Simulation summary

Mo₂V₂O₁₁ (space group No. 2), Cu in an interstitial position (Cuᵢ) by r²SCAN (remark: may include the filling of a band) -> binding energy of a single interstitial Cu atom 0.42 eV
AuAgPd (space group No. 44) by r²SCAN -> ρ_calc 13.82 g cm⁻³, energy relative to competing phases 4 meV/atom, cohesive energy (E_coh) 3.58 eV per atom, electronic density of states at the Fermi level N(EF) 0.28 per eV per atom
SnAlLaBaO₆ (space group No. 216) by HSE -> E_f -2.75 eV per atom
AcRhAsO (space group P4/nmm), (102) surface by r²SCAN (remark: on (102), next to Rh) -> r²SCAN barrier height Eb for dissociative chemisorption of gaseous H₂ 0.16 eV, ΔE‡_diss(H₂*, r²SCAN) 0.26 eV, energy of the H₂ dissociation transition state with the r2SCAN functional 0.16 eV, adsorption energy ΔE_ads of H₂ dissociated into neighboring fragments, calculated with r2SCAN 0.13 eV